Calculated properties

| Crystal | Symmetry | Case | Theory | Remark | Result |
|---|---|---|---|---|---|
| Sc₂InAlN₄ | Pm, No. 6 | - | HSE06 | - | E_onset (α = 10 μm⁻¹) 4.346 eV; reflectance R at λ = 589 nm 17.49 %; refractive index n (λ = 589 nm) 2.437; k (589 nm) 0.000; refractive index n (λ = 193 nm) 3.055; k (193 nm) 1.725 |
| Ag₂AlInSe₄ | P2₁, No. 4 | m/n superlattice, m = 2, n = 2 | PET-OMat-S (machine-learned potential) | - | volume 27.5 Å^3/atom |
| PdPtNi₂Ge₂ | P4mm, No. 99 | m/n superlattice, m = 1, n = 1 | PBEsol | - | formation energy per atom -0.47 eV/atom |
| V₂Cu₂AlIn | P4/nmm, No. 129 | m/n superlattice, m = 2, n = 2 | PET-OMat-S (machine-learned potential) | - | stiffness matrix element C44 75.97 GPa; Poisson's ratio from the Hill-averaged bulk and shear moduli 0.295; aggregate compressional wave velocity VP 5.413 km s⁻¹; aggregate shear-wave velocity VS 2.919 km s⁻¹; Debye temperature derived from elastic moduli 396.7 K |
| Ni4Au | Immm | - | HSE06 | doubtful: it includes the strain energy of another functional's geometry | formation energy per atom 0.00 eV/atom |
| KSbSTe | P2₁/m, No. 11 | - | HSE06 | - | theoretical electronic band gap 1.28 eV |
| WIr₅ | Cmmm, No. 65 | - | r2SCAN | - | DOS within ~0.4 eV of EF 0.604 states/eV per atom |
| Ti₂Fe₃As₂ | R3m, No. 160 | - | MACE-MPA-0+D3(BJ) (machine-learned potential) | - | bulk modulus K 265 GPa |
| Rb2SrCaAsP | Pmm2 | 1 + 1 superlattice | PET-OMat-S (machine-learned potential) | - | formation energy per atom -0.77 eV/atom |
| Ni₆SiGe | R-3m, No. 166 | m/n superlattice, m = 2, n = 2 | r2SCAN | - | volume 10.7 Å^3/atom |
| MoFePt2 | P4/mmm | - | HSE06 | - | magnetic moment 0.90 μB per atom |
| Pb₄Cd₂Se₃S₃ | Pmmm, No. 47 | m/n superlattice, m = 1, n = 1 | LC-ωPBE+SOC | - | theoretical electronic band gap 4.14 eV |